Computed values

crystal & case & functional & remark & result \\
\hline
Si$_{0.5}$Ge$_{0.5}$(001)/SiO$_{2}$ interface with Si$_{0.5}$Ge$_{0.5}$ pseudomorphically strained to Si & Si dangling bond (backed by two Si and one Ge, a model of the Pb1 centre) near the interface, 1.0 Å into the Si0.5Ge0.5 from interface 1, total charge 0, reaction: Si• + HCl → Si-Cl + H & LC-ωPBE & one path at one site in one model; not checked against measurements & energy of the initial state relative to the neutral dangling bond alone and HCl in the gas 0.22 eV; energy of the final state relative to the neutral dangling bond alone and HCl in the gas 1.43 eV; reaction energy from separated reactants to separated products 1.40 eV \\
Si₂Ge≡Ge• centre near the SiO$_{2}$/relaxed Si$_{0.25}$Ge$_{0.75}$(001) interface & 1.4 Å into the Si0.25Ge0.75 from interface 1, total charge 0, reaction: Ge• + HCl → Ge-Cl + H & LC-ωPBE & one path at one site in one model; the released atom ends up bonded, not free; not checked against measurements & energy of the initial state relative to the neutral dangling bond alone and HCl in the gas 0.75 eV; energy of the transition state relative to the neutral dangling bond alone and HCl in the gas 2.04 eV; energy of the final state relative to the neutral dangling bond alone and HCl in the gas 0.67 eV \\